Calculated properties

compound & case & functional & remark & electronic energy of the S = 1 state relative to the S = 2 state [eV] \\
\hline
gaseous OsCl⁻ & quintet, anion of: osmium monochloride & B2GP-PLYP-D3(BJ)//ωB97X-D3(BJ) & the triplet is spin-contaminated, so the true gap may differ much & 0.72 \\
gaseous FeOBr2 & name: dibromooxoiron & ωB97M-V//ωB97X-D3(BJ) & - & 0.16 \\
gaseous MoCl2(PMe3)2 & name: dichlorobis(trimethylphosphine)molybdenum & r2SCAN-D4//ωB97X-D3(BJ) & a ground state's spin is unsure & -0.08 \\
gaseous MoH(CO)⁻ & quintet, anion of: carbonylhydridomolybdenum & PBE0-D3(BJ)//ωB97X-D3(BJ) & a ground state's spin is unsure & 0.21 \\
gaseous MoSF⁻ & quintet, anion of: fluorosulfidomolybdenum & PBE0-D3(BJ)//ωB97X-D3(BJ) & a ground state's spin is unsure & 0.38 \\
gaseous ReCl3 & name: rhenium trichloride & r2SCAN-D4//ωB97X-D3(BJ) & - & 0.18 \\
gaseous WHCl2⁻ & quintet, anion of: dichlorohydridotungsten & PBE0-D3(BJ)//ωB97X-D3(BJ) & the triplet is spin-contaminated, so the true gap may differ much & 0.59 \\
gaseous MoCl(OMe) & name: chloro(methoxo)molybdenum & B2GP-PLYP-D3(BJ)//ωB97X-D3(BJ) & - & 0.52 \\
gaseous CoS2⁺ & quintet, rearranged, cation of: cobalt disulfide & r2SCAN-D4//ωB97X-D3(BJ) & the triplet is spin-contaminated, so the true gap may differ much; a ground state's spin is unsure & 0.13 \\
gaseous VH2⁻ & quintet, anion of: vanadium dihydride & r2SCAN-D4//ωB97X-D3(BJ) & - & 0.54 \\
gaseous CoCl2(NCMe)⁺ & quintet, cation of: (acetonitrile)dichlorocobalt & PBE0-D3(BJ)//ωB97X-D3(BJ) & the triplet is spin-contaminated, so the true gap may differ much & 0.50 \\
gaseous MoCpH2⁻ & quintet, anion of: (cyclopentadienyl)dihydridomolybdenum & ωB97M-V//ωB97X-D3(BJ) & - & 0.15 \\